Calculated properties

HSE06 on r2SCAN geometries gives an O atom (bonded to 3 Ga; 3.09 Å from the defect) at an O vacancy with one H 2.1 Å away (charge -1; as H on metal; the missing O was bonded to 1 In and 2 Ga; the metals nearest to the vacant site are Ga at 1.6 Å, Ga at 1.6 Å, In at 2.3 Å, Ga at 3.5 Å and Ga at 3.8 Å) in amorphous multicomponent oxide with In, Ga and Zn cations in a mole ratio of 2:3:1 (remark: such values missed their lab check; a learned potential made the glass; metals trap two of the electrons, and in HSE06 such forms are almost never as stable as charge +1) a quadrupole coupling C_Q of ¹⁷O of 5.73 MHz.